Calculated properties

When cubic zinc telluride is calculated with an optimally tuned hybrid (PBE-based, with a spin-orbit correction), the calculated lowest direct band gap minus fundamental band gap from the optimally tuned hybrid is 0.00 eV.
We ran an optimally tuned hybrid (PBE-based, with a spin-orbit correction) on Sr3MgCdAs2Se2 [No. 160] and found that its calculated lowest direct band gap minus fundamental band gap from the optimally tuned hybrid is 0.00 eV.